{"formula": "orthorhombic Fe1 Ge1 Nb1(010) surface", "sg": "Pnma, orthorhombic", "case": "5.7 Å thick layer", "xc": "HSE12s", "D(E) averaged from about 0.2 eV below to about 0.2 eV above EF [states/eV per atom]": 0.661}
{"formula": "TiCoAl2", "sg": "R3m", "case": "(11-20) surface, 4.3 Å film", "xc": "DFT-PBEsol", "D(E) averaged from about 0.2 eV below to about 0.2 eV above EF [states/eV per atom]": 0.936}
{"formula": "Mg6Y2Zr", "sg": "P6/mmm", "case": "(11-20) surface, 8.9 Å film", "xc": "r2SCAN+rVV10", "D(E) averaged from about 0.2 eV below to about 0.2 eV above EF [states/eV per atom]": 1.130}
{"formula": "TaMoSe4", "sg": "Pm", "case": "sheet, 2 layers", "xc": "optPBE-vdW", "D(E) averaged from about 0.2 eV below to about 0.2 eV above EF [states/eV per atom]": 0.568}
{"formula": "Ta2C", "sg": "P-31m", "case": "(10-10) surface, 12.4 Å film", "xc": "DFT-PBEsol", "D(E) averaged from about 0.2 eV below to about 0.2 eV above EF [states/eV per atom]": 0.546}
{"formula": "Au1 Ca1 In1 Mg1", "case": "(110) thin film, approximately 12 Å thick, indexed in the ordered unit cell, with Al on the outermost In sites", "xc": "optB88-vdW", "D(E) averaged from about 0.2 eV below to about 0.2 eV above EF [states/eV per atom]": 0.513}
{"formula": "tetragonal Cu1 Nb6 Ni1(100) surface", "sg": "I4/mmm, tetragonal", "case": "6.9 Å thick layer", "xc": "DFT (r2SCAN)", "D(E) averaged from about 0.2 eV below to about 0.2 eV above EF [states/eV per atom]": 1.099}
{"formula": "hexagonal Al1 Au1 Ca1", "sg": "P-62m, hexagonal", "xc": "hybrid DFT (HSE06)", "D(E) averaged from about 0.2 eV below to about 0.2 eV above EF [states/eV per atom]": 0.431}
{"formula": "MgPdGa", "sg": "Pnma", "case": "(100) surface, 8.7 Å film", "xc": "DFT (LDA)", "D(E) averaged from about 0.2 eV below to about 0.2 eV above EF [states/eV per atom]": 0.444}
{"formula": "hexagonal Ir3 Y2 Zr1(10-10) surface", "sg": "P63/mmc, hexagonal", "case": "14.6 Å thick layer", "xc": "HSEsol", "D(E) averaged from about 0.2 eV below to about 0.2 eV above EF [states/eV per atom]": 0.448}
{"formula": "Sc4PdNi3", "sg": "R-3m", "case": "(10-10) surface, 5.2 Å film", "xc": "r2SCAN+rVV10", "D(E) averaged from about 0.2 eV below to about 0.2 eV above EF [states/eV per atom]": 0.699}
{"formula": "HfVGe", "sg": "P4/nmm", "case": "(001) surface, 7.2 Å film", "xc": "DFT (r2SCAN)", "D(E) averaged from about 0.2 eV below to about 0.2 eV above EF [states/eV per atom]": 1.359}
{"formula": "hexagonal Ba2 Mg6 Sn3(10-10) surface", "sg": "P-62m, hexagonal", "case": "7.6 Å thick layer", "xc": "MVS", "D(E) averaged from about 0.2 eV below to about 0.2 eV above EF [states/eV per atom]": 0.251}
{"formula": "tetragonal Mo4 Nb1 W2", "sg": "I4mm, tetragonal", "xc": "N12", "D(E) averaged from about 0.2 eV below to about 0.2 eV above EF [states/eV per atom]": 0.433}
{"formula": "CaBe2Ge2-type TbIr2Si2", "observed": "TbIr2Si2 (I, I4/mmm): ordered moment = 8.1 μB (for Tb)", "xc": "DFT-PBEsol", "D(E) averaged from about 0.2 eV below to about 0.2 eV above EF [states/eV per atom]": 1.731, "spin polarization around the Fermi energy [%]": -71.23, "maximum spin magnetic moment on a single atom [μB]": 5.932}
{"formula": "Al1 Ca1 Pt1", "case": "(100) thin film, approximately 7 Å thick", "xc": "DFT-PBEsol", "D(E) averaged from about 0.2 eV below to about 0.2 eV above EF [states/eV per atom]": 0.698}